AlB3N3P in Amm2 by SCAN (remark: doubtful) => reflectivity at 589 nm 10.46 %, refractive index n (λ = 589 nm) 1.888, k at 589 nm 0.308
Re6CoNi in P-6m2, in the unit cell of Cu6CoNi by r2SCAN => reflectivity at 589 nm 70.04 %, refractive index n (λ = 589 nm) 3.782, k at 589 nm 5.256, refractive index n (λ = 193 nm) 1.732, k at 193 nm 3.302